[SevenNet-0 (machine-learned potential)] LuZnSn intermetallic in Ima2, #46 (remark: doubtful: it relaxed to a cell whose proportions differ from the given one's by over 8%): lowest optical-branch frequency at the BZ center (negative for an imaginary mode) = 20.73 cm⁻¹
[PET-OMAD-S (machine-learned potential)] scandium tantalum cadmium arsenide ScTaCd2As2 in F222, #22: lowest optical-branch frequency at the BZ center (negative for an imaginary mode) = 47.29 cm⁻¹
[PBEsol] HfCSe4 in C2/m, #12: lowest optical-branch frequency at the BZ center (negative for an imaginary mode) = -113.9 cm⁻¹
[PET-MAD-S 1.6 (machine-learned potential)] In2AlSbAs2 in I-4m2, #119: lowest optical-branch frequency at the BZ center (negative for an imaginary mode) = 46.37 cm⁻¹
[PBEsol] tungsten molybdenum nitride WMoN2 in P-3m1, #164: lowest optical-branch frequency at the BZ center (negative for an imaginary mode) = 145.3 cm⁻¹
[PET-OMAD-S (machine-learned potential)] tantalum vanadium selenide TaVSe5 in I4mm, #107: lowest optical-branch frequency at the BZ center (negative for an imaginary mode) = -27.05 cm⁻¹
[rigid-ion Morse (force field)] TiO2-II in Pbcn: lowest optical-branch frequency at the BZ center (negative for an imaginary mode) = 222.1 cm⁻¹
[PET-OMAD-S (machine-learned potential)] ZnPb4Se4S4 in R3m: lowest optical-branch frequency at the BZ center (negative for an imaginary mode) = 15.25 cm⁻¹